Simulation summary

Calculations on D019 WIr$_{3}$ with r2SCAN yield a magnetization M of 0.00 μ_B/atom.
Calculations on GeMoO4 (space group C2/m) (temperature: 300) with HSE06 yield a relative contribution of four-phonon processes to the scattering of heat-carrying modes at 300 K, from the Boltzmann transport equation with HSE06 of 2.2 % and a mean free path above which phonons carry half of the heat at 300 K (Boltzmann transport, HSE06) of 53.4 nm.
Calculations on K$_{3}$NdSb$_{2}$O$_{6}$ (space group P-3) (temperature: 300) with HSE06 yield a BTE-calculated κ$_{latt}$ in the direction of easiest heat flow at 300 K (DFT-HSE06) of 1.27 W m-1 K-1, a κ$_{L}$,avg (300 K, isotopically pure, BTE, HSE06) of 1.08 W m-1 K-1, a relative contribution of four-phonon processes to the scattering of heat-carrying modes at 300 K, from the Boltzmann transport equation with HSE06 of 26.4 %, a mean free path above which phonons carry half of the heat at 300 K (Boltzmann transport, HSE06) of 5.7 nm, a HSE06 lattice thermal conductivity in the a direction at 300 K from the phonon BTE of 1.27 W m-1 K-1 and a HSE06 phonon thermal conductivity in the b direction at 300 K from Boltzmann transport theory of 1.27 W m-1 K-1.
Calculations on Ge$_{2}$TeS (space group P2$_{1}$/m) with r2SCAN, on the structure from r2SCAN+rVV10 yield an ε$_{∞}$ (r2SCAN) of 15.01.
With r2SCAN, we obtain for the manganese vanadium sulfide MnVS$_{3}$ (space group P2$_{1}$/m) a magnetization M of 0.00 μ_B/atom.
Calculations on SrSeO$_{4}$ (space group I4$_{1}$/a) with HSE06 yield a calculated band gap E$_{g}$ of 5.87 eV.
Calculations on the (121) surface of Ba5AlI4 (space group I4/m) with r2SCAN yield a workfunction of 2.11 eV.
With r2SCAN, with independent particles, we obtain for the gadolinium indium nitride Gd$_{3}$InN (space group Pm-3m) a k$_{film}$(193 nm) of 1.80, a film n at 193 nm of 1.40 and a layer thickness d (OD = 3, λ = 193 nm) of 61 nm.
With r2SCAN, we obtain for the tantalum carbide Ta$_{2}$C (space group Pbcn) a plasma frequency anisotropy ω$_{p}$,mid/ω$_{p}$,max along the principal axes of 0.94, a flat-surface solar absorptance of 46 %, a luminous transmittance in daylight (10 nm film) of 24 %, a plasmonic FOM (−Re ε/Im ε) at 633 nm of 0.00, a spectral reflectance at 633 nm of 51 % and an absolute reflectance anisotropy between polarizations at 633 nm of 7 points.
Calculations on the scandium molybdenum oxide Sc$_{3}$MoO$_{6}$ (space group R-3) with Boltzmann equation in r2SCAN yield a relative coherence contribution to the lattice thermal conductivity at 300 K (BTE, r2SCAN) of 5.14 % and an average frequency-normalised phonon linewidth at 300 K (Boltzmann transport, r2SCAN) of 1.26 %.
With r2SCAN, we obtain for Sr$_{2}$LuRuO$_{6}$ double perovskite a D$_{calc}$ of 6.81 g cm⁻³, a decomposition energy ΔE$_{d}$ (compound minus competing phases) of -43 meV/atom and a cohesive energy of 5.87 eV/atom.
Calculations on the titanium vanadium oxide TiVO$_{4}$ (space group C222$_{1}$) with r2SCAN+U with the gap of HSE06, with independent particles yield a k$_{film}$(365 nm) of 0.25 and a film n at 365 nm of 2.66.
Calculations on the silver zinc gallium sulfide AgZnGaS$_{3}$ (space group I-42d) with r2SCAN yield a D$_{calc}$ of 4.51 g cm⁻³, a decomposition energy ΔE$_{d}$ (compound minus competing phases) of 17 meV/atom and a cohesive energy of 3.41 eV/atom.
Calculations on the cesium holmium telluride CsHoTe$_{2}$ (space group P6$_{3}$/mmc) with r2SCAN+rVV10 (remark: 4f moments left out) yield a magnetization M of 0.00 μ_B/atom.
Calculations on the (110) facet of zinc beryllium oxide Zn$_{2}$BeO$_{3}$ (space group Cmc2$_{1}$) with r2SCAN yield an E$_{surf}$ of 1.26 J m-2.
Calculations on the niobium copper silicide NbCuSi (space group Pnma) with r2SCAN yield a bulk modulus B$_{0}$ of 194 GPa.
With derived from displacements and Berry phases for the dielectric response (r2SCAN+U), we obtain for Ba$_{4}$CaCu$_{2}$V$_{4}$F$_{28}$ (space group C2) an average polar-mode frequency ⟨ω⟩ of 67 cm-1.
With r2SCAN, we obtain for the magnesium cobalt oxide MgCo$_{2}$O$_{4}$ (space group Fd-3m) a shear modulus G of 84 GPa and a modulus of elasticity of 222 GPa.
Calculations on the magnesium zinc telluride Mg$_{3}$ZnTe$_{4}$ (space group I-42m) with r2SCAN yield an average volume per atom of 32.5 Å3/atom.
With phonons at Γ and the response to a field (r2SCAN+rVV10), we obtain for the lithium tin selenide Li$_{2}$Sn$_{2}$Se$_{3}$ (space group C2/m) a ħω_po of 19 meV.
Experiment gives CdTe (P63mc) a density of 5.9 g/cm³ (wurtzite, 300 K). Experiment gives CdTe (F-43m) a cohesive energy of 94.6 kcal/mol (atomization energy per formula unit). Calculations on hexagonal CdTe with r2SCAN+rVV10 yield a D$_{calc}$ of 5.75 g cm⁻³, a decomposition energy ΔE$_{d}$ (compound minus competing phases) of -285 meV/atom and a cohesive energy of 2.43 eV/atom.
Calculations on LiScSeS (space group R3m) with r2SCAN yield a heat of formation of -1.92 eV/atom.
With r2SCAN with independent particles and r2SCANh's gap, we obtain for Sn$_{4}$GeTe$_{4}$Se (space group R3m) (gap: own, wavelength: 589, thickness: 500) a variation of the optical absorption onset with polarisation of 0.08 eV, an absorption coefficient at 589 nm of 79.77 per μm, a maximum theoretical power conversion efficiency (PCE) of a solar absorber layer 500 nm thick of 14.0 % and an electronic contribution to the relative permittivity at the independent-particle level of 27.02.
With HSE06, on the structure from r2SCAN, we obtain for the gadolinium indium oxide Gd$_{3}$InO$_{6}$ (space group R-3) a high-frequency dielectric constant (HSE06) of 3.76.
With r2SCAN+rVV10, we obtain for BeInGaSe4 (space group I-4) a shear modulus G of 28 GPa and a modulus of elasticity of 71 GPa.
With r2SCAN, we obtain for the cesium erbium zinc telluride CsErZnTe$_{3}$ (space group Cmcm) a lattice thermal conductivity along the most conductive direction at 300 K (BTE, r2SCAN) of 1.54 W m-1 K-1 and a lattice thermal conductivity enhancement on isotopic purification at 300 K (r2SCAN) of 0.6 %.
With r2SCAN, we obtain for the (102) facet of silver copper aluminum sulfide AgCuAl$_{2}$S$_{4}$ (space group I-4) an E$_{surf}$ of 0.64 J m-2.
Calculations on Y$_{3}$AuAl$_{3}$ intermetallic (space group Cmcm) with r2SCAN yield an average volume per atom of 23.1 Å3/atom.
Calculations on the lead platinum oxide Pb$_{2}$PtO$_{4}$ (space group Pbam) with r2SCAN, on the structure from r2SCANh, of the electrons alone, at long wavelengths yield an index of refraction computed with r²SCAN of 2.542 and a r2SCAN birefringence of 0.174.
With r2SCAN, we obtain for Y3Pd2 (space group R-3) a ħω_p (r²SCAN) of 1.89 eV, a r2SCAN resistivity of a square wire of width 8 nm at 300 K of 213.7 micro-ohm cm, a r2SCAN electron-phonon resistivity at 77 K in the Ziman approximation of 51.06 micro-ohm cm, an electron transport lifetime τ$_{tr}$ at 300 K (Drude model, r2SCAN) of 5.8 fs, a phonon-limited temperature coefficient of resistivity α (r2SCAN, 300 K) of 0.342 % per K and a ρ$_{max}$/ρ$_{min}$ over crystal directions in r2SCAN of 1.39.
Calculations on the rubidium platinum carbide Rb$_{2}$PtC$_{2}$ (space group P-3m1) with r2SCAN yield a heat of formation of -0.16 eV/atom.
Calculations on wittichenite (BiCu$_{3}$S$_{3}$) with a fit to the RPA's screening (on r2SCAN's bands) yield an inverse screening radius of 1.29 Å⁻¹.